We ran r²SCAN+rVV10 on LiI [P63/mmc] and found that its G-modulus is 13.4 GPa, its elastic modulus (E) is 33.6 GPa, its ν is 0.26, its crystal density is 4.21 g cm⁻³, its modulus of hydrostatic compression is 23.0 GPa and its universal elastic anisotropy (A_U) is 0.20. When LiI (Fm-3m) is measured, the density is 4.08 g/cm³ (298 K, Eu-activated). When LiI (NaCl structure, Fm-3m) is measured, the shear modulus is 10.89 GPa (polycrystal, 298 K, Voigt-Reuss-Hill average of single-crystal constants, from single-crystal elastic constants) and the Young's modulus is 27.45 GPa (polycrystal, 298 K, Voigt-Reuss-Hill average of single-crystal constants, from single-crystal elastic constants). When LiI (rock salt, Fm-3m) is measured, the Poisson's ratio is 0.261 (single crystal, 295 K, Hill average of single-crystal constants, ultrasonic pulse). When LiI (rocksalt, Fm-3m) is measured, the bulk modulus is 19.2 GPa (298 K, room-temperature data).
When AgNi(CO3)2 [C2/c, #15] is calculated with r²SCAN+U, the G-modulus is 36.4 GPa, the elastic modulus (E) is 98.1 GPa, the ν is 0.35, the crystal density is 4.53 g cm⁻³, the modulus of hydrostatic compression is 99.6 GPa and the universal elastic anisotropy (A_U) is 1.3.
When Co5Al3 [Cmmm] is calculated with r²SCAN, the G-modulus is 115 GPa, the elastic modulus (E) is 286 GPa, the ν is 0.25, the crystal density is 6.83 g cm⁻³, the modulus of hydrostatic compression is 190 GPa and the universal elastic anisotropy (A_U) is 0.71.
When beta-potassium silanide is calculated with r²SCAN, the G-modulus is 9.6 GPa, the elastic modulus (E) is 23.3 GPa, the ν is 0.21, the crystal density is 1.46 g cm⁻³, the modulus of hydrostatic compression is 13.4 GPa and the universal elastic anisotropy (A_U) is 0.27.
We ran r²SCAN+U on Ruddlesden-Popper Ca4Mn3O10 and found that its G-modulus is 94.3 GPa, its elastic modulus (E) is 239 GPa, its ν is 0.27, its crystal density is 4.37 g cm⁻³, its modulus of hydrostatic compression is 172 GPa and its universal elastic anisotropy (A_U) is 0.13.
When hR6-calcium disilicide is calculated with r²SCAN, the G-modulus is 43.8 GPa, the elastic modulus (E) is 108 GPa, the ν is 0.23, the crystal density is 2.44 g cm⁻³, the modulus of hydrostatic compression is 64.9 GPa and the universal elastic anisotropy (A_U) is 0.47. Measurements on it find a density of 2.5 g/cm³ (C12).
When La4Sc [I4/mmm] is calculated with r²SCAN, the G-modulus is 18.7 GPa, the elastic modulus (E) is 45.4 GPa, the ν is 0.21, the crystal density is 5.62 g cm⁻³, the modulus of hydrostatic compression is 25.7 GPa and the universal elastic anisotropy (A_U) is 1.7.
When Sr2TeSe [R-3m, #166] is calculated with r²SCAN+rVV10, the G-modulus is 26.7 GPa, the elastic modulus (E) is 65.8 GPa, the ν is 0.23, the crystal density is 4.72 g cm⁻³, the modulus of hydrostatic compression is 41.2 GPa and the universal elastic anisotropy (A_U) is 0.79.
We ran r²SCAN on MgNi3In2 [Cmmm, #65] and found that its G-modulus is 45.6 GPa, its elastic modulus (E) is 122 GPa, its ν is 0.33, its crystal density is 8.12 g cm⁻³, its modulus of hydrostatic compression is 122 GPa and its universal elastic anisotropy (A_U) is 3.2.
We ran r²SCAN on YPd4Ga8 [I4/mmm, #139] and found that its G-modulus is 48.8 GPa, its elastic modulus (E) is 129 GPa, its ν is 0.32, its crystal density is 8.43 g cm⁻³, its modulus of hydrostatic compression is 119 GPa and its universal elastic anisotropy (A_U) is 0.06.
We ran r²SCAN on TaNb14Ir [Cmmm] and found that its G-modulus is 29.3 GPa, its elastic modulus (E) is 83.6 GPa, its ν is 0.43, its crystal density is 9.83 g cm⁻³, its modulus of hydrostatic compression is 187 GPa and its universal elastic anisotropy (A_U) is 2.9.
We ran r²SCAN+U on FeScIrO6 [P-31c, #163] and found that its G-modulus is 87.0 GPa, its elastic modulus (E) is 225 GPa, its ν is 0.29, its crystal density is 6.61 g cm⁻³, its modulus of hydrostatic compression is 176 GPa and its universal elastic anisotropy (A_U) is 0.40.
When Sc2HfPt9 [P4/mmm, #123] is calculated with r²SCAN, the G-modulus is 102 GPa, the elastic modulus (E) is 266 GPa, the ν is 0.31, the crystal density is 17.7 g cm⁻³, the modulus of hydrostatic compression is 229 GPa and the universal elastic anisotropy (A_U) is 0.31.
We ran r²SCAN on Y4Ru2CuZn [R-3m, #166] and found that its G-modulus is 36.6 GPa, its elastic modulus (E) is 97.3 GPa, its ν is 0.33, its crystal density is 6.97 g cm⁻³, its modulus of hydrostatic compression is 95.1 GPa and its universal elastic anisotropy (A_U) is 0.02.
We ran r²SCAN+U on Sr3Cr2TiO9 [C2, #5] and found that its G-modulus is 120 GPa, its elastic modulus (E) is 296 GPa, its ν is 0.23, its crystal density is 5.42 g cm⁻³, its modulus of hydrostatic compression is 186 GPa and its universal elastic anisotropy (A_U) is 0.01.
When dilithium naphthalenedicarboxylate (C12H6Li2O4) [P21/c, #14] is calculated with r²SCAN+rVV10, the G-modulus is 15.1 GPa, the elastic modulus (E) is 39.5 GPa, the ν is 0.31, the crystal density is 1.69 g cm⁻³, the modulus of hydrostatic compression is 20.0 GPa and the universal elastic anisotropy (A_U) is 6.8.
We ran r²SCAN+rVV10 on Ti2Se3S [Pm] and found that its G-modulus is 25.4 GPa, its elastic modulus (E) is 62.1 GPa, its ν is 0.22, its crystal density is 4.71 g cm⁻³, its modulus of hydrostatic compression is 30.9 GPa and its universal elastic anisotropy (A_U) is 2.9.
We ran r²SCAN+U on PbFe(BO3)2 [R-3] and found that its G-modulus is 65.2 GPa, its elastic modulus (E) is 169 GPa, its ν is 0.29, its crystal density is 5.88 g cm⁻³, its modulus of hydrostatic compression is 129 GPa and its universal elastic anisotropy (A_U) is 0.86.
When Cu3Au-type Pt3Cd is calculated with r²SCAN, the G-modulus is 55.4 GPa, the elastic modulus (E) is 153 GPa, the ν is 0.38, the crystal density is 18.1 g cm⁻³, the modulus of hydrostatic compression is 211 GPa and the universal elastic anisotropy (A_U) is 0.64.
We ran r²SCAN on TiZn16 [Cmcm] and found that its G-modulus is 36.2 GPa, its elastic modulus (E) is 96.6 GPa, its ν is 0.33, its crystal density is 7.40 g cm⁻³, its modulus of hydrostatic compression is 95.6 GPa and its universal elastic anisotropy (A_U) is 0.27. In the lab, it shows a density of 6.99 g/cm³ (X-ray density, X-ray diffraction).
When SrZnF4 [P21/c, #14] is calculated with r²SCAN, the G-modulus is 24.6 GPa, the elastic modulus (E) is 66.6 GPa, the ν is 0.36, the crystal density is 4.58 g cm⁻³, the modulus of hydrostatic compression is 75.1 GPa and the universal elastic anisotropy (A_U) is 1.3.
We ran r²SCAN on Mn2Zn [I4/mmm] and found that its G-modulus is 50.0 GPa, its elastic modulus (E) is 125 GPa, its ν is 0.25, its crystal density is 6.80 g cm⁻³, its modulus of hydrostatic compression is 80.1 GPa and its universal elastic anisotropy (A_U) is 5.3.
We ran r²SCAN on Ti6Ga2P [P-62m, #189] and found that its G-modulus is 82.8 GPa, its elastic modulus (E) is 207 GPa, its ν is 0.25, its crystal density is 5.32 g cm⁻³, its modulus of hydrostatic compression is 139 GPa and its universal elastic anisotropy (A_U) is 0.20.
We ran r²SCAN on MnGeO [Pmn21, #31] and found that its G-modulus is 50.9 GPa, its elastic modulus (E) is 129 GPa, its ν is 0.27, its crystal density is 5.81 g cm⁻³, its modulus of hydrostatic compression is 92.1 GPa and its universal elastic anisotropy (A_U) is 0.23.